Simulation summary

Compound, Space group, Functional, Remark, Lowest optical-branch frequency at the BZ center (negative for an imaginary mode) [cm⁻¹]
triclinic Ta2Mo9, No. 2, PET-MAD-S 1.6 (machine-learned potential), -, 95.83
monoclinic AgTeI, No. 12, PET-OMat-S (machine-learned potential), -, 21.25
Ti3Co2Ga3, P-62m, PET-OMat-S (machine-learned potential), -, 128.0
rhombohedral Ni2Sn3, No. 167, MACE-MPA-0 (machine-learned potential), -, 40.59
tetragonal CaAu2In2, No. 139, PBEsol, -, 43.31
rhombohedral Pd3Se2, No. 155, PET-OMat-S (machine-learned potential), -, 99.79
orthorhombic CdNiF4, No. 65, PET-OMat-S (machine-learned potential), -, 27.44
rhombohedral La2FePdO6, No. 148, PBEsol, not the ground state, 62.40
tetragonal CaMgP, No. 139, LDA, -, 141.8
orthorhombic Pd8Zn3P2, No. 65, PET-OMAD-S (machine-learned potential), doubtful: it relaxed to a cell whose proportions differ from the given one's by over 8%, 54.59
tetragonal Mg2GeSe4, No. 121, PET-OMat-S (machine-learned potential), -, 59.72
tetragonal Sr2La4Sn3O2, No. 139, PBEsol, -, 38.02